Simulation summary

At the DFT-r2SCAN level, Sr2Rh4InSb3 in P-4m2, tetragonal shows a magnetic moment of 0.1 μB per atom.

At the r2SCAN+rVV10 level, Sr6PdBi2 in P-62m, hexagonal shows a magnetic moment of 0.1 μB per atom.

At the r2SCAN+U level, Cs2VF6 in Cmcm, orthorhombic shows a magnetic moment of 0.1 μB per atom.

At the DFT-r2SCAN level, ScCoP in P21/m shows a magnetic moment of 0.3 μB per atom.

At the DFT-r2SCAN level, CaCd2IrO6 in P21/c, monoclinic shows a magnetic moment of 0.0 μB per atom.

At the DFT-r2SCAN level, Nb4Mo3Cr in P4/mmm, tetragonal shows a magnetic moment of 0.0 μB per atom.

At the r2SCAN+rVV10 level, NaAg2TcCl8 in P2/m, monoclinic shows a magnetic moment of 0.0 μB per atom.

According to DFT-r2SCAN, NiPd14Ga in Amm2 has a magnetic moment of 0.3 μB per atom.

According to DFT-r2SCAN, LiVPt6 in P4/mmm, tetragonal has a magnetic moment of 0.0 μB per atom.

At the DFT-r2SCAN level, Ti6Fe5Co in Cmmm shows a magnetic moment of 0.1 μB per atom.

According to DFT-r2SCAN, WCoRu2 in P4/mmm, tetragonal has a magnetic moment of 0.0 μB per atom.

At the r2SCAN+U level, Ba3ZnU2O9 in P-3m1, trigonal shows a magnetic moment of 0.0 μB per atom.

According to DFT-r2SCAN, Ni9Rh2Cu in P4/mmm has a magnetic moment of 0.7 μB per atom.

At the DFT-r2SCAN level, FeIr2Pd in R3m, rhombohedral shows a magnetic moment of 0.0 μB per atom.

At the r2SCAN+rVV10 level, KRhH2Cl8 in P-1, triclinic shows a magnetic moment of 0.0 μB per atom.

At the DFT-r2SCAN level, SrY3Ru in P63/mmc shows a magnetic moment of 0.2 μB per atom.